Calculated properties

| Compound | Space group | System | Theory | Remark | Result | measured |
|---|---|---|---|---|---|---|
| Pb2SnTiO6 | #160 | ε_[0001] = +0.8%, uniaxial | PBE | - | hole effective mass mh* harmonically averaged over directions 0.915 m₀; E_strain 0.397 meV per atom; axial stress under uniaxial loading (tensile positive) 1.348 GPa | - |
| CoAg | #129 | - | MACE-MPA-0 (machine-learned potential) | - | elastic constant C44 50.72 GPa; Poisson's ratio (Voigt–Reuss–Hill average) 0.337; longitudinal sound velocity vl (polycrystalline) 4.140 km s⁻¹; vt (polycrystal) 2.053 km s⁻¹; θD from elastic constants 280.1 K | - |
| InAlN2 | #156 | - | LDA | - | lowest Γ-point phonon frequency excluding acoustic modes (imaginary reported as negative) 146.5 1/cm | - |
| Bi2S3 | - | sheet, -1% biaxial strain in its plane | PBEsol | - | electron affinity χ 4.4 eV | - |
| Sc2InAlN4 | #47 | - | PBEsol | - | average volume per atom 11 Å³/atom | - |
| anatase HfO2 | #141 | - | SevenNet-0 (machine-learned potential) | - | formation energy -3.6 eV/atom | HfO2 (phase not stated): formation enthalpy -273.6 kcal/mol (298.15 K, combustion calorimetry) |
| Mo4Se3Te5 | Pm | -2% biaxial strain in the (001) plane | GLLB-SC | doubtful | CBM effective mass 0.47 m₀ | - |
| La3Pb | #221 | - | PBEsol | - | average volume per atom 32 Å³/atom | - |